Calculated properties

Sc₃ZnC₄ (No. 71)
functional: r2SCAN meta-GGA
cell volume per atom: 12 A^3/atom